Relaxed structures from a DFT study of these cases:
- Zr in place of one Rh atom in the top plane of the Rh(110) surface
- Zr in place of one Rh atom 1.2 Å below the Rh(110) surface
- Zr in place of one Rh atom 4.0 Å below the Rh(110) surface
- Zr in place of one Rh atom 5.2 Å below the Rh(110) surface

They can include metastable forms, forms that only their symmetry keeps from distorting, and reference structures, such as a clean host or a free molecule. Many lattices were held, and may come from another functional. Learned potentials proposed many of the starting structures, and made any amorphous part.

A slab (47 Rh and 1 Zr atoms), relaxed in rev-vdW-DF2 with the first 12 atoms held:
48
Lattice="8.0755 0 0 -2.6918 7.6136 0 0 0 22.9" pbc="T T F"
Rh 5.832 0.634 5.5
Rh 1.346 1.903 5.5
Rh 4.935 3.172 5.5
Rh 0.449 4.441 5.5
Rh 4.038 5.71 5.5
Rh -0.449 6.979 5.5
Rh 0 0 6.846
Rh 3.589 1.269 6.846
Rh -0.897 2.538 6.846
Rh 2.692 3.807 6.846
Rh -1.794 5.076 6.846
Rh 1.794 6.345 6.846
Rh 5.83 0.633 8.139
Rh 1.348 1.905 8.139
Rh 4.935 3.171 8.134
Rh 0.451 4.44 8.139
Rh 4.035 5.712 8.139
Rh -0.449 6.981 8.134
Rh 3.589 1.269 9.527
Rh 7.173 2.54 9.542
Rh 2.695 3.81 9.538
Rh -1.794 5.076 9.516
Rh 1.791 6.341 9.538
Rh -2.687 7.612 9.542
Rh 5.835 0.632 10.817
Rh 1.344 1.906 10.817
Rh 4.939 3.176 10.822
Rh 0.445 4.438 10.821
Rh 4.042 5.714 10.821
Rh -0.452 6.976 10.822
Rh 3.589 1.269 12.147
Rh -0.897 2.544 12.198
Rh 2.723 3.808 12.167
Rh -1.794 5.076 12.209
Rh 1.763 6.344 12.167
Rh 5.384 7.608 12.197
Rh 5.809 0.628 13.553
Rh 1.37 1.91 13.553
Rh 4.948 3.179 13.59
Rh 0.438 4.443 13.578
Rh 4.049 5.709 13.579
Rh -0.461 6.974 13.589
Rh 8.064 0.025 14.79
Rh 3.589 1.269 14.769
Rh -0.886 2.514 14.79
Rh 2.69 3.809 14.773
Rh 1.797 6.343 14.773
Zr -1.793 5.077 14.941

A slab (47 Rh and 1 Zr atoms), relaxed in rev-vdW-DF2 with the first 12 atoms held:
48
Lattice="8.0755 0 0 -2.6918 7.6136 0 0 0 22.9" pbc="T T F"
Rh 5.832 0.634 5.5
Rh 1.346 1.903 5.5
Rh 4.935 3.172 5.5
Rh 0.449 4.441 5.5
Rh 4.038 5.71 5.5
Rh -0.449 6.979 5.5
Rh 0 0 6.846
Rh 3.589 1.269 6.846
Rh -0.897 2.538 6.846
Rh 2.692 3.807 6.846
Rh -1.794 5.076 6.846
Rh 1.794 6.345 6.846
Rh 5.83 0.636 8.144
Rh 1.348 1.906 8.138
Rh 4.935 3.172 8.122
Rh 0.447 4.439 8.138
Rh 4.04 5.709 8.144
Rh -0.449 6.979 8.133
Rh 8.071 0.001 9.532
Rh 3.593 1.272 9.541
Rh 7.169 2.532 9.541
Rh 2.701 3.812 9.541
Rh 6.277 5.073 9.541
Rh 1.799 6.343 9.532
Rh 5.83 0.638 10.834
Rh 1.359 1.902 10.799
Rh 4.935 3.172 10.839
Rh 0.436 4.443 10.799
Rh 4.04 5.707 10.834
Rh -0.449 6.979 10.787
Rh 8.071 0 12.178
Rh 3.586 1.265 12.191
Rh -0.888 2.535 12.192
Rh 2.682 3.809 12.192
Rh -1.792 5.079 12.191
Rh 1.799 6.345 12.178
Rh 1.375 1.898 13.522
Rh 0.419 4.447 13.522
Rh -0.449 6.979 13.5
Rh 5.837 0.629 13.592
Rh 4.033 5.716 13.592
Zr 4.935 3.172 13.761
Rh 0.014 0.003 14.763
Rh 3.504 1.219 14.843
Rh -0.789 2.552 14.838
Rh 2.584 3.792 14.838
Rh -1.709 5.125 14.842
Rh 1.78 6.341 14.763

A slab (47 Rh and 1 Zr atoms), relaxed in rev-vdW-DF2 with the first 12 atoms held:
48
Lattice="8.0755 0 0 -2.6918 7.6136 0 0 0 22.9" pbc="T T F"
Rh 5.832 0.634 5.5
Rh 1.346 1.903 5.5
Rh 4.935 3.172 5.5
Rh 0.449 4.441 5.5
Rh 4.038 5.71 5.5
Rh -0.449 6.979 5.5
Rh 0 0 6.846
Rh 3.589 1.269 6.846
Rh -0.897 2.538 6.846
Rh 2.692 3.807 6.846
Rh -1.794 5.076 6.846
Rh 1.794 6.345 6.846
Rh 1.37 1.899 8.13
Rh 4.935 3.172 8.132
Rh 0.424 4.446 8.13
Rh -0.449 6.979 8.12
Rh 5.834 0.637 8.156
Rh 4.036 5.708 8.156
Rh 0.003 0.002 9.549
Rh 3.583 1.26 9.539
Rh -0.88 2.537 9.537
Rh 2.674 3.808 9.537
Rh -1.788 5.085 9.539
Rh 1.791 6.343 9.549
Rh 5.834 0.636 10.836
Rh 1.356 1.899 10.83
Rh 0.438 4.446 10.83
Rh 4.036 5.709 10.836
Rh -0.449 6.979 10.832
Zr 4.935 3.172 10.918
Rh 0.01 0.005 12.201
Rh 3.559 1.238 12.228
Rh -0.846 2.537 12.228
Rh 2.64 3.808 12.228
Rh -1.764 5.106 12.228
Rh 1.785 6.34 12.201
Rh 5.83 0.642 13.572
Rh 1.372 1.897 13.644
Rh 0.422 4.448 13.644
Rh 4.04 5.703 13.572
Rh 4.935 3.172 13.668
Rh -0.449 6.979 13.683
Rh 3.596 1.256 14.824
Rh -0.891 2.52 14.821
Rh 2.686 3.825 14.821
Rh 6.274 5.089 14.824
Rh 1.82 6.349 14.796
Rh 5.358 7.61 14.796

A slab (47 Rh and 1 Zr atoms), relaxed in rev-vdW-DF2 with the first 12 atoms held:
48
Lattice="8.0755 0 0 -2.6918 7.6136 0 0 0 22.9" pbc="T T F"
Rh 5.832 0.634 5.5
Rh 1.346 1.903 5.5
Rh 4.935 3.172 5.5
Rh 0.449 4.441 5.5
Rh 4.038 5.71 5.5
Rh -0.449 6.979 5.5
Rh 0 0 6.846
Rh 3.589 1.269 6.846
Rh -0.897 2.538 6.846
Rh 2.692 3.807 6.846
Rh -1.794 5.076 6.846
Rh 1.794 6.345 6.846
Rh 1.329 1.88 8.142
Rh 4.968 3.166 8.143
Rh 0.416 4.447 8.143
Rh 4.055 5.734 8.142
Rh 5.836 0.636 8.156
Rh -0.452 6.977 8.156
Zr 2.692 3.807 9.53
Rh 0 0 9.57
Rh 3.588 1.269 9.556
Rh -0.887 2.536 9.57
Rh 6.27 5.078 9.57
Rh 1.795 6.345 9.557
Rh 5.836 0.638 10.844
Rh -0.453 6.976 10.844
Rh 1.338 1.893 10.865
Rh 4.955 3.169 10.87
Rh 0.429 4.445 10.87
Rh 4.046 5.722 10.864
Rh 3.591 1.272 12.205
Rh -0.869 2.535 12.24
Rh 6.253 5.079 12.24
Rh 1.793 6.342 12.205
Rh 0 0 12.256
Rh 2.692 3.807 12.268
Rh 5.831 0.637 13.606
Rh 1.348 1.904 13.6
Rh 4.932 3.17 13.626
Rh 0.451 4.444 13.626
Rh 4.035 5.71 13.6
Rh -0.447 6.977 13.606
Rh 0 0.001 14.832
Rh 3.586 1.267 14.805
Rh -0.898 2.539 14.818
Rh -1.794 5.076 14.818
Rh 1.798 6.347 14.805
Rh 2.692 3.807 14.875
